DFT results

With PBEsol, we obtain for Al7Ga2P3As6 (Cm, No. 8) an average distance from Ga to its 4 nearest neighbors of 2.417 Å and an average distance from Al to its 4 nearest neighbors of 2.430 Å. With PBEsol, we obtain for InGaAl2O6 (Cm, No. 8) an average distance from Ga to its 4 nearest neighbors of 1.901 Å and an average distance from In to its 4 nearest neighbors of 2.025 Å. Calculations on InGaAl4As4Sb2 (Cm, No. 8) with PBEsol yield an average distance from Ga to its 4 nearest neighbors of 2.550 Å and an average distance from In to its 4 nearest neighbors of 2.686 Å. Calculations on In3GaP2As2 (Fmm2, No. 42) with PBE yield an average distance from Ga to its 4 nearest neighbors of 2.455 Å. With r²SCAN, we obtain for In2Ga2AsSc3N8 (Pm, No. 6) an average distance from Ga to its 4 nearest neighbors of 2.014 Å and an average distance from As to its 4 nearest neighbors of 2.046 Å. Calculations on In2Ga2S3Se (Pm, No. 6) with PBEsol yield an average distance from Ga to its 4 nearest neighbors of 2.432 Å. Calculations on AlGa3C2O2 (Pm, No. 6) with PBE+D3(BJ) yield an average distance from Ga to its 4 nearest neighbors of 2.031 Å and an average distance from Al to its 4 nearest neighbors of 1.928 Å. With PBEsol, we obtain for InGaAlBP4 (Cm, No. 8) an average distance from Ga to its 4 nearest neighbors of 2.321 Å and an average distance from In to its 4 nearest neighbors of 2.470 Å. With PBE, we obtain for CdZnAlGa3O8 (Cm, No. 8) an average distance from Ga to its 4 nearest neighbors of 1.988 Å and an average distance from Al to its 4 nearest neighbors of 1.843 Å. Calculations on In5AlGa2P3Sb5 (Pm, No. 6) with r²SCAN yield an average distance from Ga to its 4 nearest neighbors of 2.606 Å and an average distance from Al to its 4 nearest neighbors of 2.561 Å. With PBE, we obtain for InGa2Al3N6 (Cm) an average distance from Ga to its 4 nearest neighbors of 1.969 Å. With PBE, we obtain for InGa3Al2As2Sb4 (Cm, No. 8) an average distance from Ga to its 4 nearest neighbors of 2.630 Å and an average distance from In to its 4 nearest neighbors of 2.750 Å. With PBE+D3(BJ), we obtain for InGaSSe (Pm, No. 6) an average distance from Ga to its 4 nearest neighbors of 2.469 Å. With LDA, we obtain for ScInGaAlO6 (Cm, No. 8) an average distance from Ga to its 4 nearest neighbors of 1.854 Å and an average distance from In to its 4 nearest neighbors of 2.071 Å. With PBE, we obtain for In2AlGaP3As (Cm, No. 8) an average distance from Ga to its 4 nearest neighbors of 2.440 Å and an average distance from Al to its 4 nearest neighbors of 2.429 Å. Calculations on GaBAl6N8 (Cm) with PBE yield an average distance from Ga to its 4 nearest neighbors of 1.950 Å and an average distance from B to its 4 nearest neighbors of 1.711 Å. With LDA, we obtain for Al5GaAs2Sb4 (C2, No. 5) an average distance from Ga to its 4 nearest neighbors of 2.551 Å and an average distance from Al to its 4 nearest neighbors of 2.579 Å. With PBE, we obtain for In4Al3GaN8 (Pm, No. 6) an average distance from Ga to its 4 nearest neighbors of 2.030 Å and an average distance from Al to its 4 nearest neighbors of 1.952 Å. Calculations on In3GaAlSb5 (Pm, No. 6) with r²SCAN yield an average distance from Ga to its 4 nearest neighbors of 2.691 Å and an average distance from In to its 4 nearest neighbors of 2.816 Å. With r²SCAN, we obtain for Ga4AlP2As3 (Cm) an average distance from Ga to its 4 nearest neighbors of 2.418 Å. Calculations on ScGa2AlO6 (Cm) with LDA yield an average distance from Ga to its 4 nearest neighbors of 1.833 Å. With PBE, we obtain for β-Ga2O3 (C2/m) an average distance from Ga to its 4 nearest neighbors of 1.928 Å. Calculations on AlGa3O6 (Cm, No. 8) with PBE yield an average distance from Ga to its 4 nearest neighbors of 1.905 Å and an average distance from Al to its 4 nearest neighbors of 1.916 Å. Calculations on In4AlGa3N8 (Pm) with PBE yield an average distance from Ga to its 4 nearest neighbors of 2.016 Å and an average distance from Al to its 4 nearest neighbors of 1.946 Å. Calculations on GaAl2N3 (Cm, No. 8) with PBE yield an average distance from Ga to its 4 nearest neighbors of 1.966 Å. Calculations on Cd2AlGa3S8 (C2, No. 5) with r²SCAN yield an average distance from Ga to its 4 nearest neighbors of 2.285 Å and an average distance from Al to its 4 nearest neighbors of 2.257 Å. Calculations on In4AlGa3P6As2 (Pm, No. 6) with PBE yield an average distance from Ga to its 4 nearest neighbors of 2.452 Å and an average distance from Al to its 4 nearest neighbors of 2.439 Å. Calculations on Al3GaO6 (Cm, No. 8) with PBE yield an average distance from Ga to its 4 nearest neighbors of 1.979 Å and an average distance from Al to its 4 nearest neighbors of 1.830 Å. With PBE, we obtain for Al3Ga3As4Sb2 (Cm, No. 8) an average distance from Ga to its 4 nearest neighbors of 2.564 Å and an average distance from Al to its 4 nearest neighbors of 2.554 Å. With PBE, we obtain for Al4Ga2PAs2Sb3 (Pm, No. 6) an average distance from Ga to its 4 nearest neighbors of 2.570 Å and an average distance from Al to its 4 nearest neighbors of 2.580 Å. With PBE, we obtain for AlGa2P3O12 (C2, No. 5) an average distance from Ga to its 4 nearest neighbors of 1.843 Å and an average distance from Al to its 4 nearest neighbors of 1.754 Å. With PBE, we obtain for Cs4Ga3BSe12 (P1) an average distance from Ga to its 4 nearest neighbors of 2.448 Å.